PBEsol run on Ca₄Al₂N (I4₁/amd) finished: enthalpy of formation = -0.53 eV per atom
PBEsol run on Sn₂GeSi₃N₈ (Cc) (remark: doubtful: two programs disagree under PBEsol) finished: enthalpy of formation = -0.53 eV per atom
r²SCAN run on Pb₂Ti₄O₉ClF (Cm) finished: enthalpy of formation = -2.86 eV per atom
PBEsol run on Au5Zn2 (C2/c) finished: enthalpy of formation = -0.15 eV per atom
PBEsol run on Ti₂CrN₃ (C2/m) finished: enthalpy of formation = -1.47 eV per atom
r2SCAN+SOC run on Hf₄TaN₄ (I4/m) (remark: doubtful: it includes the strain energy of another functional's geometry) finished: enthalpy of formation = -1.63 eV per atom
PBEsol run on SrCaCu₄Al₆ (P6/mmm) finished: enthalpy of formation = -0.31 eV per atom
SevenNet-l3i5 (machine-learned potential) run on Co₆HfZr₂Si₆ (I4/mmm) finished: enthalpy of formation = -0.81 eV per atom
LDA run on MgScNi (Cmcm) (remark: doubtful: it includes the strain energy of another functional's geometry) finished: enthalpy of formation = -0.34 eV per atom
HSE06 run on Ti₆CoGa₂ (P-62m) finished: enthalpy of formation = -0.32 eV per atom
HSE06 run on Pt₅NiGeSi₂ (I-4m2) (remark: doubtful: it includes the strain energy of another functional's geometry) finished: enthalpy of formation = -0.68 eV per atom
PBEsol run on RaS2 (C2/c) finished: enthalpy of formation = -1.40 eV per atom